First-principles data

| formula | space group | system | theory | result |
|---|---|---|---|---|
| Ge2SiSn(110) | I-42d, No. 122 | H-passivated thin film, t = 8.4 Å | r²SCAN | conduction band minimum below the vacuum level 3.27 eV |
| ScIn2AlN4 | Cm | (010) surface, 6.8 Å film | r²SCAN | theoretical E_gap 1.68 eV |